We ran HSE06 on a nearest-neighbor N_O–Liᵢ pair in monoclinic HfO₂ (charge -1, spin 1/2, on the O site with 4 Hf at a mean 2.20 Å, about C1 symmetry, nucleus: Hf with 7 O at 2.05 to 2.24 Å, 3.41 Å from the atom with the most spin) (remark: hardly checked against measurements for such a metal; this charge is never the stable one; the orbital term is left out, and may be large; the isotropic part lacks core polarization) and found that its isotropic component of the ¹⁷⁷Hf hyperfine tensor is 23.5 MHz and its dipolar ¹⁷⁷Hf hyperfine coupling constant T (A∥ = a_iso + 2T) is -1.00 MHz.